Computed values

Formula & Space group & Method & Calculated VBM–CBM gap [eV] \\
\hline
CuCl2 & P4/mmm & PBE+D3 & 0.00 \\
K₂AgInCl₆ & Fm-3m, no. 225 & DFT (PBEsol) & 0.75 \\